Formula, Method, Remark, "Q_d, including any defect formation [eV]"
sulfur diffusion in bulk face-centered cubic copper, DFT-PBEsol, the same calculation in r2SCAN missed its lab check, 1.61